Computed values

formula	symmetry	method	remark	result
manganese carbide Mn7C	C2/m	r2SCAN meta-GGA	-	largest atomic moment 3.83 μB; magnetisation 0.00 T; size of the spin polarisation at Fermi level 0.00 %; lead of parallel spins over the best other order -149 meV per magnetic atom
Ti-Mn-Ga compound Ti4MnGa3	P4/mmm	r2SCAN meta-GGA	-	largest atomic moment 3.46 μB; magnetisation 0.03 T; size of the spin polarisation at Fermi level 39 %; lead of parallel spins over the best other order 15 meV per magnetic atom
NaTlRhMo2O3(PO4)3	Pmmn	r²SCAN+U	-	largest atomic moment 0.44 μB; magnetisation 0.00 T; lead of parallel spins over the best other order -80.7 meV per magnetic atom
CmSI	P2_1/c	r²SCAN+rVV10	-	largest atomic moment 6.71 μB; magnetisation 0.00 T; lead of parallel spins over the best other order -9 meV per magnetic atom
Ba3Mn4Hg2As4	I4/mmm	r2SCAN meta-GGA	-	largest atomic moment 3.91 μB; magnetisation 0.00 T; size of the spin polarisation at Fermi level 0.00 %; lead of parallel spins over the best other order -373 meV per magnetic atom
V-Ga compound VGa	P4/mmm	r2SCAN meta-GGA	-	largest atomic moment 1.75 μB; magnetisation 0.00 T; size of the spin polarisation at Fermi level 0.00 %
Ca-Cr-Bi compound CaCr2Bi2	Pmma	r2SCAN meta-GGA	-	largest atomic moment 3.25 μB; magnetisation 0.00 T; size of the spin polarisation at Fermi level 0.00 %
silver copper oxide Ag2Cu2O3	I4_1/amd	HSE06 hybrid DFT	-	largest atomic moment 0.70 μB; magnetisation 0.00 T; lead of parallel spins over the best other order -13 meV per magnetic atom
Ca3Mn2Si4O14	C2/c	r²SCAN+U	the magnetic order is undecided	largest atomic moment 3.33 μB; magnetisation 0.34 T; lead of parallel spins over the best other order 0.0 meV per magnetic atom
Cu3NiO4	Pmma	r²SCAN+U	-	largest atomic moment 1.65 μB; magnetisation 0.00 T; lead of parallel spins over the best other order -99 meV per magnetic atom
AgMnVSe4	Imma	r²SCAN+U	-	largest atomic moment 4.03 μB; magnetisation 0.37 T; size of the spin polarisation at Fermi level 75 %; lead of parallel spins over the best other order 52 meV per magnetic atom
francium bismuth copper fluoride Fr2BiCu3F11	Pm	r²SCAN+U	the magnetic order is undecided	largest atomic moment 0.81 μB; magnetisation 0.00 T; lead of parallel spins over the best other order -14 meV per magnetic atom
magnesium titanium oxide MgTi2O4	R3m	r2SCAN meta-GGA	-	largest atomic moment 0.63 μB; magnetisation 0.00 T; size of the spin polarisation at Fermi level 0.00 %; lead of parallel spins over the best other order -11 meV per magnetic atom
Mn3Pd	P63/mmc	r2SCAN meta-GGA	-	largest atomic moment 4.08 μB; magnetisation 0.69 T; size of the spin polarisation at Fermi level 32 %; lead of parallel spins over the best other order -184 meV per magnetic atom
zirconium manganese gallium germanide ZrMn2GaGe	I4mm	r2SCAN meta-GGA	-	largest atomic moment 3.39 μB; magnetisation 0.00 T; size of the spin polarisation at Fermi level 0.00 %; lead of parallel spins over the best other order -36.7 meV per magnetic atom
Mn-Ir-Al compound Mn4Ir3Al4	I4mm	r2SCAN meta-GGA	the magnetic order is undecided	largest atomic moment 3.73 μB; magnetisation 0.00 T; size of the spin polarisation at Fermi level 0.00 %; lead of parallel spins over the best other order -187.2 meV per magnetic atom